First-principles data

[r²SCAN+U] Ba7Ca2Mn5O20 in C2: maximum atomic magnetic moment μ_max = 2.56 μ_B, saturation magnetization = 0.00 T, energy change from FM to the most stable non-FM ordering = -12 meV per magnetic atom
[r²SCAN] ZrCoSn in P-62m: maximum atomic magnetic moment μ_max = 1.33 μ_B, saturation magnetization = 0.00 T, magnitude of the spin polarisation of the Fermi-level density of states = 0.00 %, energy change from FM to the most stable non-FM ordering = -90 meV per magnetic atom
[r²SCAN+U] K3CoO4 in Fmm2: maximum atomic magnetic moment μ_max = 2.38 μ_B, saturation magnetization = 0.00 T, energy change from FM to the most stable non-FM ordering = -1 meV per magnetic atom
[r²SCAN+U] KMn2FeO6 in P-31m (remark: the magnetic order is undecided): maximum atomic magnetic moment μ_max = 3.94 μ_B, saturation magnetization = 0.08 T, energy change from FM to the most stable non-FM ordering = -41 meV per magnetic atom